{"formula": "F5MgSb", "sg": "Cmcm", "xc": "r2SCAN+rVV10", "density [g/cm³]": 4.41, "cohesive energy [eV/atom]": 4.27}